Computed values

| Crystal | Case | Functional | Remark | Result |
|---|---|---|---|---|
| alpha-Al2O3 | N_{i}, charge 0, spin 1/2, about C1 symmetry, nucleus: Al with 6 O at 1.72 to 1.98 Å, 2.51 Å from the atom with the most spin | DD-PBE0 on HSE06 geometries | - | e²qQ/h of ²⁷Al -15.6 MHz; site spin magnetisation (Voronoi-cell integration) 0.004 electrons |
| a shorted capacitor of tetragonal (P42/nmc) ZrO2 (100) between Si-ended CoSi2(001) electrodes | 8 cation planes thick, clamped to the polar phase's lattice, pseudocubic indices, fourfold axis in the plane along the polar phase's long axis, fluorite-type CoSi2 strained to fit the film, abrupt single-domain model | RPBE on r2SCAN+rVV10 geometries | not checked against measurements; the film's middle turned polar | energy relative to the same capacitor with the film in the polar phase 4 meV per formula unit |
| amorphous InGaZnO_x (In/Ga/Zn molar ratio 5/1/3) | O atom (bonded to 1 In and 2 Ga; 3.64 Å from the defect) at an O vacancy holding one H (charge -1; as H on metal; the missing O was bonded to 2 In, 1 Ga and 1 Zn; nearest metals In at 1.8 Å, In at 1.9 Å, In at 2.7 Å, In at 3.3 Å and Ga at 3.6 Å) | HSE06 on r2SCAN geometries | such values missed their lab check; a learned potential made the glass; it may ionize in a larger cell; metals trap two of the electrons, and in HSE06 such forms are almost never as stable as charge +1 | electric quadrupole coupling constant C_Q of the O-17 nucleus 3.85 MHz |
| surface reaction CH2CHCH2* + O* ⟶ CH2CHCH* + OH* on the Mo(110) slab | - | harmonic transition-state theory on rev-vdW-DF2 | this method missed its lab check on barriers | log₁₀(k1/s⁻¹), forward step, per site with θ = 1 for each adsorbed reactant, T = 200 °C -0.3; log₁₀(k1/s⁻¹), forward step, per site with θ = 1 for each adsorbed reactant, T = 300 °C 2.0; log₁₀(k1/s⁻¹), forward step, per site with θ = 1 for each adsorbed reactant, T = 400 °C 3.7; lg(k_rev/s⁻¹) at 300 °C, site-normalised, unit coverages 8.5 |